Simulation summary

When Nb4VW3 (Cmmm) is calculated with r²SCAN, the mean distance from Nb to its 8 nearest neighbours is 2.777 Å.
We ran r²SCAN on NbV2W9 (Immm) and found that its mean distance from Nb to its 8 nearest neighbours is 2.749 Å.